{"compound": "CuHfF6", "space_group": "P-1", "system": "+1.5% shear strain between [100] and [010]", "method": "PBEsol", "average distance from each atom to its closest neighbor [Å]": 1.982, "shortest F nearest-neighbour distance [Å]": 1.970, "longest F bond length in the first coordination shell [Å]": 2.032}
{"compound": "ScInTiSiO7", "space_group": "P1, #1", "system": "with the lattice vectors of ScInGeSiO7", "method": "PBEsol", "average distance from each atom to its closest neighbor [Å]": 1.773, "mean distance between the titanium site and the 4 closest atoms [Å]": 1.812}